DFT results

monoclinic ordered Sc0.25In0.5Al0.25N [P2/m] was studied in GGA-PBEsol, where its bulk modulus equals 203 GPa. orthorhombic ordered NbAs0.25P0.75 [Pmm2] was studied in PET-MAD-S 1.6 (machine-learned potential), where its bulk modulus equals 167 GPa. Within GGA-PBEsol, TaTiN2 [Pmc21] is found to have a bulk modulus of 211 GPa. hexagonal Al3Mo4 [P6/mmm] was studied in GGA-PBEsol, where its bulk modulus equals 206 GPa.